compound	symmetry	case	method	remark	result
Mn3Sn2Al	Cmmm	-	PBEsol+SOC	not the ground state	net magnetic moment μ 1.56 μB/atom
Al4GeO8	C2/m	-1% uniaxial strain parallel to [100]	rigid-ion Morse (force field)	-	E_strained − E_unstrained 0.405 meV atom⁻¹; σ_uniaxial (tensile > 0) -1.363 GPa